With r2SCAN-L, we obtain for InPdHf$_2$ (space group P4/mmm, tetragonal) a density of states N(E) averaged over approximately E$_F$ ± 0.2 eV of 0.773 states/eV per atom and an average Fermi velocity of 3.812 10⁵ m/s. Calculations on GaInSbN (space group P4/nmm, tetragonal) with PBEsol yield a density of states N(E) averaged over approximately E$_F$ ± 0.2 eV of 0.246 states/eV per atom. With PBEsol, we obtain for Al$_3$PdSr (space group I4mm, tetragonal) a density of states N(E) averaged over approximately E$_F$ ± 0.2 eV of 0.461 states/eV per atom, a G$_H$ of 37.20 GPa, a Young's modulus (Voigt–Reuss–Hill average) of 95.62 GPa, an elastic tensor component C$_{11}$ of 125.7 GPa, an elastic tensor component C$_{12}$ of 29.29 GPa and an elastic tensor component C$_{13}$ of 60.49 GPa. With HSE06+D3(BJ), we obtain for 2H-NbS$_2$ (+2.25% shear strain between [1-100] and [0001]) a density of states N(E) averaged over approximately E$_F$ ± 0.2 eV of 0.708 states/eV per atom, an E$_{strain}$ of 0.759 meV atom⁻¹ and a shear stress τ of 0.603 GPa. Calculations on ZnLa$_2$Si (space group Fm$\bar{3}$m, cubic) (on the lattice of La2AgSi) with r2SCAN+D3(BJ) yield a density of states N(E) averaged over approximately E$_F$ ± 0.2 eV of 0.596 states/eV per atom and an average Fermi velocity of 4.179 10⁵ m/s. Calculations on Ba$_2$Sb (space group Fm$\bar{3}$m, cubic) with rSCAN yield a density of states N(E) averaged over approximately E$_F$ ± 0.2 eV of 0.712 states/eV per atom and an average Fermi velocity of 3.734 10⁵ m/s. Calculations on Ti2Co2Al (space group Immm) with HSE06 yield a density of states N(E) averaged over approximately E$_F$ ± 0.2 eV of 0.381 states/eV per atom. Calculations on SnAg$_4$Sb (space group P4/mmm, tetragonal) with PBEsol (remark: doubtful) yield a density of states N(E) averaged over approximately E$_F$ ± 0.2 eV of 0.315 states/eV per atom. Calculations on Ga$_5$Zn$_3$ (space group R$\bar{3}$m, rhombohedral) with LAK yield a density of states N(E) averaged over approximately E$_F$ ± 0.2 eV of 0.296 states/eV per atom. Calculations on B2 VFe (-3% biaxial strain in the (001) plane) with PBEsol yield a density of states N(E) averaged over approximately E$_F$ ± 0.2 eV of 1.357 states/eV per atom, an average Fermi velocity of 2.700 10⁵ m/s, a spin polarization near the Fermi level of 50.26 %, a maximum local spin moment of 0.753 Bohr magnetons and an average in-plane normal stress (+ tensile, − compressive) of -5.427 GPa. When unstrained VFe (Pm-3m) is measured, the ordered moment is 0.9 μB (for Fe, ordered alloy, sublattice average, slight atomic disorder, neutron diffraction). Calculations on TiTa$_3$CN$_3$ (space group Pm, monoclinic) with r2SCAN yield a density of states N(E) averaged over approximately E$_F$ ± 0.2 eV of 0.531 states/eV per atom. With WC, we obtain for BaScAl (space group P4/nmm) a density of states N(E) averaged over approximately E$_F$ ± 0.2 eV of 0.792 states/eV per atom. Calculations on L12 InPt$_3$ (space group Pm$\bar{3}$m, cubic) (+1.6% biaxial strain in the (111) plane, other dimensions held) with r2SCAN+D3(BJ) yield a density of states N(E) averaged over approximately E$_F$ ± 0.2 eV of 0.732 states/eV per atom, an average Fermi velocity of 4.132 10⁵ m/s, an E$_{strain}$ of 12.62 meV atom⁻¹ and an average in-plane normal stress (+ tensile, − compressive) of 7.458 GPa. With optPBE-vdW, we obtain for Mo2IrNi (space group I4/mmm) a density of states N(E) averaged over approximately E$_F$ ± 0.2 eV of 0.998 states/eV per atom and an average Fermi velocity of 3.177 10⁵ m/s. With PBEsol, we obtain for Ti$_3$S (space group Cmcm, orthorhombic) a density of states N(E) averaged over approximately E$_F$ ± 0.2 eV of 0.752 states/eV per atom, a G$_H$ of 75.74 GPa, a Young's modulus (Voigt–Reuss–Hill average) of 195.1 GPa, a polycrystalline Poisson's ratio ν (Hill average) of 0.288, a polycrystalline longitudinal sound velocity of 7.121 km/s and a polycrystalline transverse sound velocity of 3.888 km/s. With HSE06, we obtain for MnAu5 (space group P-62m) (at 6 GPa) a density of states N(E) averaged over approximately E$_F$ ± 0.2 eV of 0.262 states/eV per atom, a spin polarization near the Fermi level of -14.40 % and a maximum local spin moment of 4.566 Bohr magnetons.